oxygen vacancy in TiN(001)/a-HfO2/TiN(001) stack with 5.2 extra O atoms per nm², distance to the outermost electrode plane 4.2 Å, interface 1, in am-HfO2, coordination 4 Hf, sheet density 8.6×10¹³ cm⁻²
functional: HSE06
remark: one site in one model; includes a wider rearrangement of the stack; not checked against measurements
formation energy with EF at the electrode Fermi level, relative to O2 molecules: 3.28 eV
scavenging energy to move this site's O into the electrode (negative if favourable), on an inner site of the electrode's N, which is pushed towards the interface or into it: 3.94 eV
O transfer energy from this site to the nearer interface (negative = favourable): 1.73 eV